Calculated properties

Crystal	Symmetry	Method	Lattice constant a [Å]	Lattice constant c [Å]
ordered Mg0.5Zn0.5O	No. 156	DFT (PBEsol)	3.267	5.130